| Formula | Symmetry | System | Theory | Remark | Result |
|---|---|---|---|---|---|
| organosilicate glass (SiCOH) with CH3/Si = 1 (Si22C22O33H66 model) | - | reaction Si-O + NH3 → Si-NH2 + H-O of one molecule with one Si-O bond, at a typical Si–O–Si linkage of 133°, breaking bond 1.63 Å, target Si bonded to 3 O and 1 C, leaving O to 2 Si | transition-state theory on r2SCAN+rVV10 | not checked against measurements; the glass is a bond-switching model; may be several orders of magnitude too high; no tunnelling or back reaction | log10 of the first-order rate constant in s⁻¹ at 25 °C for a molecule adjacent to the bond -16.5; decadic logarithm of the rate in s⁻¹, normalised per bond, with the dissolved molecules in equilibrium with 1 bar of gas at 25 °C -21.6 |
| surface reaction AlH3Cl_ads → AlH2Cl_ads + H_ads on Al3Sc(111), Al/Sc termination | - | - | harmonic transition-state theory on rev-vdW-DF2 | this method missed its lab check on barriers; the saddle has no imaginary mode on a rigid slab; the saddle is mainly another motion than the bond's breaking | log10 of the forward rate constant in s⁻¹ at 200 °C 11.6; log10 of the forward rate constant in s⁻¹ at 300 °C 11.6; log10 of the forward rate constant in s⁻¹ at 400 °C 11.6; log10 of the site-normalized backward rate constant in s⁻¹ at unit coverages, 300 °C 8.1 |
| gas-phase reaction TaBr → Ta + Br | - | - | PBE0-D3(BJ) | spin-orbit coupling is treated only roughly; a ground state's spin is unsure | interatomic distance from tantalum to the bromine atom of the leaving ligand in the reactant 2.397 Å; total bond order to the leaving ligand (Wiberg-Mayer analysis) 1.21; relaxed bond stiffness (inverse compliance) of the bond being cleaved 227 N/m; q_Bader(leaving ligand) in the reactant -0.55 e; unrelaxed electronic dissociation energy 371 kJ/mol |
| amorphous Ga-Zn-O with Ga:Zn = 2:1 | - | O atom (bonded to 3 Ga; to 3 Ga and 1 Zn without the defect; 3.17 Å from the defect) at interstitial H (charge -1; as H on metal; nearest metals Zn at 1.7 Å, Zn at 1.8 Å, Zn at 1.9 Å, Ga at 3.1 Å and Ga at 3.5 Å) | r²SCAN | not checked against measurements; a learned potential made the glass; usually not the lowest form at this charge; includes a lasting rearrangement of the glass; without the cell's charged background, about 0.2 eV higher per unit of positive charge; with the core hole its sign may differ | initial-state contribution to the O 1s binding energy shift from the average over O atoms in the defect-free film -0.28 eV; O 1s BE shift (initial state only, same atom, defective minus pristine) -0.34 eV |
| hydroxylated (0001) surface of α-Al2O3 with a bridging OH density of 15.3 nm⁻² | - | reaction O-H* + CoCp2 → O-Co(C5H5)* + CpH (first ligand exchange), surface cell area 1.37 nm² | r2SCAN+rVV10 | this method missed its lab check on barriers; a higher saddle may lie on the way; a lower path may exist; a spin crossing wasn't calculated; its electronic state is in doubt; the path was followed in a higher electronic state | activation barrier relative to the adsorbed state 2.43 eV; E_TS − E(separated reactants) 1.66 eV; energy barrier of the reverse surface reaction, from adsorbed products 0.56 eV |
| cleavage of chlorine from surface-bound SiCl2CH3, with SiClCH3 and Cl both staying adsorbed, on tetragonal MoSi2(112) terminated by silicon | - | - | r2SCAN+rVV10//rev-vdW-DF2 | the same calculation in rev-vdW-DF2 missed its lab check; no saddle, as the path falls straight to the products | E_a along the proposed path (from the adsorbed reactant) 0.42 eV |
| CO2 on Si-terminated CoSi2(111) | - | - | rev-vdW-DF2 | this method missed its lab check | adsorption energy E_ads (negative = bound) -0.68 eV; energy of formation from H2O(g), CH4(g) and H2(g) 1.31 eV |
| amorphous In-Zn-O with In:Zn = 1:5 | - | Zn atom (bonded to 4 O; 3.85 Å from the defect) at interstitial H (charge -1; as a hydroxyl; nearest metals Zn at 2.3 Å, Zn at 2.4 Å, Zn at 2.4 Å, Zn at 2.5 Å and In at 2.8 Å) | r²SCAN | such values missed their lab check; a learned potential made the glass; it may ionize in a larger cell; metals trap two of the electrons, and in HSE06 such forms are almost never as stable as charge +1 | C_Q(⁶⁷Zn) -20.0 MHz; electric field gradient asymmetry parameter 0.89 |
| 4H-SiC(0001), with one OH on each top Si atom | - | recoil ejection of OH from the surface, kick along the outward normal to the group OH as a whole, which has 1 O-Si bond to the surface and whose O lies 0.41 Å below the highest atom, 0.98 nm² cell at 0 K | HSE06 on r2SCAN geometries | not checked against measurements | unrelaxed binding energy of OH (cost of removal as a neutral unit, all atoms fixed) 5.68 eV |
| the reaction CCCC* → CCC* + C* on Si-terminated tetragonal WSi2(112) | - | - | r2SCAN+rVV10//rev-vdW-DF2 | not checked against measurements; the surface itself rearranges | energy of reaction with all species adsorbed separately 0.12 eV |
| amorphous In-Ga-O with In:Ga = 3:1 | - | Ga atom (bonded to 4 O at 1.84 to 1.93 Å), non-defective cell, melt-quench realization 4 | LAK on r2SCAN geometries | such values missed their lab check; a learned potential made the glass; the sign means little, as η is near 1 | C_Q (e²qQ/h) of ⁷¹Ga 13.6 MHz |
| gaseous Co(CO)(NO)(SMe2)⁺ | - | doublet, cation of: carbonyl(dimethyl sulfide)(nitrosyl)cobalt | ωB97X-D3(BJ) | - | center–ligand internuclear distance R(Co–C) 1.944 Å; interatomic distance d(Co-N) 1.758 Å; interatomic distance d(Co-S) 2.290 Å; θ_C-Co-N 124 °; θ_C-Co-S 102 °; θ_N-Co-S 134 ° |
| aqueous [Zn(C7H5O2)(H2O)5]⁺ | - | octahedral, singlet, ligand bound by 1 carboxyl O; ligand, in any protonation state: benzoate | ωB97M-V/SMD//B3LYP-D4 with no outer waters | - | IAO-derived charge on the zinc atom 1.56 e; intrinsic atomic orbital charge on the benzoate ligand -0.78 e; ⟨q_IAO⟩ of the H₂O ligands 0.04 e; intrinsic atomic orbital (IAO) charge of the most positive hydrogen 0.434 e |
| SrCu2Si2 | #139 | - | r2SCAN + SOC + Boltzmann transport | the same calculation in r2SCAN missed its lab check | phonon-limited electron mean free path at 295 K along the a axis, calculated as ρλ divided by the phonon-limited resistivity 12.0 nm; phonon-limited electron mean free path at 295 K along the c axis, calculated as ρλ divided by the phonon-limited resistivity 13.5 nm; λ_e along a (current-weighted, T = 295 K) 12.5 nm; current-weighted electron mean free path along the c axis at 295 K 13.8 nm |
| nickel monoaluminide | #221 | under (112)[-1-11] shear, all other stress components relaxed | r²SCAN | - | minimum phonon frequency over q-points commensurate with a small supercell at a shear strain of 35% (excluding acoustic modes at Γ, imaginary given as negative) 2.85 THz |
| the reaction MoHCp2* → MoH(Cp)* + (Cp)* on Mo/N-terminated β-Mo2N(001) | - | - | harmonic transition-state theory on rev-vdW-DF2 | this method missed its lab check on barriers; no saddle, as the path falls straight to the products | log10 of the forward rate constant in s⁻¹ at 200 °C 12.3; log10 of the forward rate constant in s⁻¹ at 300 °C 12.4; log10 of the forward rate constant in s⁻¹ at 400 °C 12.5; log10 of the site-normalized backward rate constant in s⁻¹ at unit coverages, 300 °C 8.5 |